First-principles data

binary-encounter-Bethe (BEB) theory on G0W0 levels//ωB97X-D3(BJ) predicts that gaseous MoCp(CO)2(NO) (name: dicarbonyl(cyclopentadienyl)(nitrosyl)molybdenum) (remark: not checked against measurements) has a maximum of the total ionization cross section σ_ion(E) for electron collisions of 26.7 Å² and an electron energy E_max at peak ionization cross section of 79 eV.
rev-vdW-DF2 predicts that SiCl4 adsorbed on Co/Si-terminated CoSi(100) precovered with 1.9 (Cp) per nm² (1.56 nm² cell) (remark: this method missed its lab check on clean surfaces) has an adsorbate binding energy (negative = attractive) of -0.70 eV.
r2SCAN+rVV10 predicts that the band of the bend of OH bonded to In (mixed with the torsion of OH bonded to Si; the higher in wavenumber of 2 such; one mode per cell) at the reacting site after the step In-O-H* + HfCl4 → In-O-HfCl3* + HCl (earlier: InMe3 binds at O-H and loses Me as CH4, then H2O replaces the grafted group's Me with OH, releasing CH4 (twice)) on (101)-oriented alpha-cristobalite SiO2 with 4.9 Q3 Si-OH surface sites per nm² (lateral cell size 1.6 nm²) (remark: such values missed their lab check in r2SCAN+rVV10; the product may have lower forms) has an ω_harm of 901 cm^-1 and a harmonic freq. (deuterated, H → D) of 679 cm^-1.
HSE predicts that an O vacancy plus added NH near the interface between amorphous Al2O3 and the amorphous InGaZnO4 beneath it (z = 6.4 Å into amorphous InGaZnO4, with z = 0 at interface 1) (remark: one site in one model; the defect moves or rebonds away from this site; a lower structure may be missing; the passivant doesn't stay bonded at the defect; includes a wider rearrangement of the stack; an unsure charge correction; its depth differs with its charge; not checked against measurements) has a passivation reaction energy (exothermic negative), chemical potentials from N2 and H2 molecules, Fermi level at midgap of amorphous InGaZnO4 of 0.18 eV and a reaction energy of defect + NH3 → passivated defect + H2 (negative if exothermic), Fermi level at mid-gap of amorphous InGaZnO4 of 1.29 eV.